Crystal & Symmetry & Method & ΔE_f [eV per atom] \\
\hline
LiMg2Hg2AlS6 & P1 & r²SCAN+rVV10 & -1.08 \\